Calculated properties

We ran rev-vdW-DF2 on the band of the antisymmetric Si-O stretch of O bonded to two Si (2 modes per cell) at the reacting site after the step O-H* + SiPh(OMe)3 → O-SiPh(OMe)2* + MeOH on Q³ α-cristobalite SiO2(101) surface (4.9 SiOH nm⁻²) (1.6 nm² cell) (remark: not checked against measurements; the product may have lower forms) and found that its out-of-plane IR intensity per cell is 270 km/mol.